Cl2 adsorbed on TiN(111), with a full layer of O in the places of the next N, coverage 1.08 per nm², intact
functional: vdW-DF2
remark: not checked against measurements; an idealized termination; at best metastable, as a reacted form is lower in r2SCAN+rVV10
E_ads (negative for stable adsorption): -0.23 eV

ferroelectric orthorhombic HfO₂, Cr at an interstitial site (Crᵢ)
functional: r2SCAN meta-GGA
Cr–O nearest-neighbour bond length for charge +5: 1.76 Å
Cr–O nearest-neighbour bond length for charge +4: 1.86 Å
Cr–O nearest-neighbour bond length for charge +3: 1.90 Å
Cr–O nearest-neighbour bond length for charge +2: 1.92 Å
Cr–O nearest-neighbour bond length for charge +1: 1.95 Å
Cr–O nearest-neighbour bond length for charge 0: 2.00 Å